First-principles data

C49 HfSi2 (space group Cmcm), neutral point defect V_Si (next to 6 Hf and 2 Si), 30-atom simulation cell, Si-rich chemical potentials | WC (remark: doubtful: it includes the strain energy of another functional's geometry) | formation energy 1.1 eV
CGe7 (space group P3m1), neutral point defect C_i, simulation box of 32 atoms | GGA-PBEsol | density of states within about 0.4 eV of the Fermi level 0.168 states/eV per atom
Hg2MnS3 (space group I-4m2), point defect Tl_Hg, 1 of 8 replaced | GGA-PBEsol (remark: doubtful) | net spin moment of the cell 0.050 μB | largest spin moment on one atom 3.767 μB
GaInN4Y2 (space group R-3m) | r²SCAN | volume 13 Å³/atom
h-MgO (space group P63/mmc), (10-10) surface, 15.1 Å film | GGA-PBEsol | ionization energy 5.3 eV; vs experimental value: MgO (Fm-3m): ionisation energy 9.1 eV (UPS)
SrCaZr2Al8 (space group R3m), Ti substituting for Zr (next to 12 Al, 1 Ca and 3 Zr), 1 in 8 | PET-OMat-S (machine-learned potential) | substitution energy 0.8 eV
Ge4SiSn(11-20) slab (space group P3m1), slab thickness 8.2 Å, H-passivated | GGA-PBE | electron affinity 3.7 eV
GeO8Si2Sn (space group C2) | HSE06@PBE | computed widest gap near the Fermi level 5.343 eV | computed gap between filled and empty levels 5.343 eV